Computed values

## NaH2N (space group Pmmn, no. 59)
r2SCAN results
lowest optical-branch frequency at the BZ center (negative for an imaginary mode): -26.71 cm-1
relative permittivity ε_r (electronic contribution, averaged over directions): 2.691
long-wavelength index of refraction (isotropic average): 1.640

## Ca3SeC3 (space group P-6m2, no. 187), -2.25% strain along the [0001] axis, no transverse cell relaxation
HSE06 results
lowest optical-branch frequency at the BZ center (negative for an imaginary mode): 89.12 cm-1

## BaSr2ZrAl2O9 (space group P-3m1), +1% biaxial strain in the (0001) plane
r2SCAN results
lowest optical-branch frequency at the BZ center (negative for an imaginary mode): 109.8 cm-1

## intermetallic Fe2CoPtNi2 (space group P4mm, no. 99), (110) in-plane biaxial strain of -1.6%
r2SCAN results
lowest optical-branch frequency at the BZ center (negative for an imaginary mode): -289.9 cm-1